DFT results

formula & system & theory & remark & height-matched single-line IR intensity gained per simulation cell [km/mol] \\
\hline
low-cristobalite SiO$_{2}$(101) (single-silanol coverage: 4.9 nm⁻²) & gain peak (mostly the antisymmetric deformation of CH3 bonded to Si) in the infrared difference spectrum (after less before, reacting groups only, field normal to the surface, 20 cm-1 line width) of the step Hf-O-H* + SiMe3(NMe2) → Hf-O-SiMe3* + HNMe2 (earlier: HfCl4 binds at O-H and loses Cl as HCl, then H2O replaces the grafted group's Cl with OH, releasing HCl (three times)), lateral cell size 1.6 nm² & r2SCAN+rVV10 & not checked against measurements; the product may have lower forms & 3.0 \\